DFT results

trigonal GaAl$_{2}$N$_{3}$ [No. 156], neutral Li in an interstitial position (Li$_\text{i}$), cell size N$_{atoms}$ = 24; r²SCAN (remark: doubtful); net magnetic moment of the simulation cell (spin only): 0.250 μB; maximum site-projected spin moment: 0.006 μB